| crystal | symmetry | case | functional | remark | energy relative to the P63/mmc order [meV/atom] |
|---|---|---|---|---|---|
| TiMoN2 | P-6m2, #187 | - | PBEsol | doubtful: it includes the strain energy of another functional's geometry | -5.446 |
| LiNbS2 | P3m1 | - | PBE | doubtful: it includes the strain energy of another functional's geometry | 221.1 |
| LiNbO2 | P-3m1, #164 | - | SevenNet-l3i5 (machine-learned potential) | - | 453.2 |
| NaLiSe2 | P3m1, #156 | - | LDA | - | 0.163 |
| CrWN2 | P3m1, #156 | ordered P3m1 structure with 6% unlike-atom pairs | MACE-MPA-0 (machine-learned potential) | - | 30.21 |